DFT results

formula  space group  system  functional  density of states N(E) averaged over approximately EF ± 0.4 eV [states/eV per atom]
AlTi3C2  P63/mmc  point defect Ni_Al, 1 of 8 replaced  HSE06  0.280
Ag4YMg8  C2/m  point defect Li_Mg (12-fold site), 1 of 16 replaced  rev-vdW-DF2  0.493
IrBaGe  P213  -  r2SCAN+SOC  0.599
TiMo3Se8  Pmm2  -  rVV10  0.396
Y5HfP6  C2/m  As substituting for P (site 1 of 2), 1 in 18  BLYP  0.194
Ca4HfNb3N8  R-3m  neutral Nb-on-Ca antisite (site 1 of 2), 32-atom cell  HSE06  0.258
TaZr3Se8  -  point defect P_Se (site 4 of 4) in a sheet, 6.25% P doping  mBEEF  0.262
Sn3Zn6Sr2  P31m  point defect v_Zn^{×} (8-fold site), supercell of 33 atoms  PBEsol  0.327
Ag2Zn5Al  I4/mmm  neutral Zn vacancy (next to 4 Ag and 8 Zn), 32-atom cell  HSE12s  0.257
ordered Ta0.2Nb1.8C  P3m1  -  rMGGAC  0.328
PtRb3O4  I4/mmm  point defect v_Rb^{×} (8-fold site), supercell of 32 atoms  r2SCAN+rVV10  0.965
CuNiYLa  Amm2  point defect Ni_Cu^{×}, supercell of 24 atoms  HISS  0.633